Formula & Case & Method & Remark & E$_{ads}$ of the molecule (negative = bound) [eV] \\
\hline
amorphous SiO$_{2}$ film surface with an areal OH density of 4.1/nm² & MoO2Cl2 adsorbed on a full inhibitor layer of butanoic acid (bound by nPrCOOH + OH* → C4H7O2* + H2O; 3.4 per nm²), less one molecule per cell,, 1.45 nm² cell & rev-vdW-DF2//r2SCAN+rVV10 & not checked against measurements; one patch of a glass that a learned potential made; the slab has a lower form & -0.64 \\
amorphous Si3N4 with 4.3 NH2 and 4.3 NH per nm² & hexanethiol adsorbed, 1.16 nm² cell & HSE06-D3(BJ)//r2SCAN+rVV10 & not checked against measurements; one patch of a glass that a learned potential made; the slab has a lower form & -1.02 \\
bare TiN(100) & Si2Cl6 adsorbed, 1.16 nm² cell & RPBE//r2SCAN+rVV10 & not checked against measurements; the adsorbed molecule has a nearly broken bond & -0.46 \\
amorphous Al$_{2}$O$_{3}$ film surface with an areal OH density of 7.2/nm² & WF6 adsorbed on a full inhibitor layer of aniline (bound by aniline + OH* → C6H6N* + H2O; 4.5 per nm²), 1.11 nm² cell & rev-vdW-DF2//r2SCAN+rVV10 & not checked against measurements; one patch of a glass that a learned potential made; the slab has a lower form & -0.26 \\
clean W(110) surface & H2O adsorbed on a full inhibitor layer of trimethoxy(propyl)silane (bound by Si(nPr)(OMe)3 → SiC5H13O2* + CH2O* + ½ H2; 2.0 per nm²), 1.48 nm² cell & r2SCAN+rVV10 & this method missed its lab check on layers' densities and losses; the reference surface relaxed to a lower form & -0.41 \\
amorphous HfO$_{2}$ film surface with an areal OH density of 6.7/nm² & HfCl4 adsorbed on a full inhibitor layer of hexanethiol (bound by HexSH + OH* → C6H13S* + H2O; 4.2 per nm²), less one molecule per cell,, 1.19 nm² cell & ωB97M-V//r2SCAN+rVV10 & not checked against measurements; includes a rearrangement of the surface; one patch of a glass that a learned potential made & -2.28 \\
clean Ru(0001) surface & 2,2,6,6-tetramethyl-3,5-heptanedione (enol) adsorbed, 1.57 nm² cell & RPBE//r2SCAN+rVV10 & not checked against measurements & 1.16 \\
clean Cu(111) surface & RuO4 adsorbed on a full inhibitor layer of 1-hexyne (bound by BuCCH → C6H9* + ½ H2; 6.1 per nm²), 1.48 nm² cell & r2SCAN+rVV10 & not checked against measurements; it binds more strongly between the inhibitors; the adsorbed precursor is ionized, so this holds only at about one per cell & -1.09 \\
clean Mo(110) surface & bis(cyclopentadienyl)dihydridomolybdenum adsorbed on a full inhibitor layer of bis(dimethylamino)dimethylsilane (bound by SiMe2(NMe2)2 → SiC6H17N2* + ½ H2; 2.0 per nm²), less one molecule per cell,, 1.54 nm² cell & optB88-vdW//r2SCAN+rVV10 & not checked against measurements & -2.04 \\